First-principles data

When a Si dangling bond (backed by three Si, a centre of the Pb family) near the interface of SiO2/Si(001) (0.9 Å into the Si from interface 1, total charge 0, reaction: Si-F + H2O → Si-OH + HF) is calculated with r2SCAN (remark: one path at one site in one model; the products have a lower arrangement; not checked against measurements), the final-state energy EFS measured from the neutral passivated site and gas-phase H2O at infinite separation is 0.27 eV.